Task: estimate the r2SCAN+D3(BJ) result for Sr₃W₂O₉ (R-3m, no. 166).
Answer: effective mass of electrons 0.79 m_e

Q: What does DFT-LDA give for In₃GaSe₄ (R3m, no. 160) (remark: doubtful: the gap is so narrow that the bands may be inverted)?
A: The effective mass of electrons is 0.06 m_e.

Task: estimate the MGGAC result for Al₂AsSb (R3m, no. 160).
Answer: effective mass of electrons 0.34 m_e

Task: estimate the DFT (PBEsol) result for Ga₅AlSb₆ (C222, no. 21) (remark: doubtful: the gap is so narrow that the bands may be inverted).
Answer: effective mass of electrons 0.01 m_e

Q: What does hybrid DFT (HSE06) give for K2TeBr4I2 (I4/m)?
A: The effective mass of electrons is 0.64 m_e.

Task: estimate the DFT (PBEsol) result for GaTaO4 (Cmmm).
Answer: effective mass of electrons 0.60 m_e

Task: estimate the hybrid DFT (HSE06) result for Li6SbO5I (F-43m).
Answer: effective mass of electrons 0.49 m_e

Task: estimate the vdW-DF2 result for InGa₂BAs₂P₂ (Cm, no. 8).
Answer: effective mass of electrons 0.09 m_e

Task: estimate the DFT (r2SCAN) result for barium triselenide (P4/mbm, no. 127) (remark: doubtful).
Answer: effective mass of electrons 0.40 m_e

Q: What does vdW-DF3-opt2 give for Li₃SbSe₃S (Cm, no. 8) (remark: doubtful)?
A: The effective mass of electrons is 0.66 m_e.

Task: estimate the r2SCAN+D3(BJ) result for Na₂PtI₂Br₄ (P-1, no. 2).
Answer: effective mass of electrons 1.24 m_e

Task: estimate the optPBE-vdW result for KRb₃Sr₄As₄ (I4mm, no. 107).
Answer: effective mass of electrons 0.22 m_e